Calculations on Co(CO)$_2$(NO)* dissociation into Co(CO)(NO)* and CO* on the Al/Co-terminated CoAl(110) surface with rev-vdW-DF2 yield a r(Co···C) of the scissile bond in the transition structure of 2.88 Å, a TS imaginary mode frequency with a frozen slab (absolute value) of 44 cm-1, a Q$_{ads}$^TS (Bader, net) of -1.23 e and a zero-point energy correction to the forward activation energy of -0.01 eV. With rev-vdW-DF2, we obtain for the reaction Co(CH$_2$CHCH$_2$)* → Co* + CH$_2$CHCH$_2$* on Si-terminated CoSi$_2$(111) a r(Co···C) of the scissile bond in the transition structure of 2.85 Å, a TS imaginary mode frequency with a frozen slab (absolute value) of 46 cm-1, a Q$_{ads}$^TS (Bader, net) of -0.66 e and a zero-point energy correction to the forward activation energy of -0.04 eV.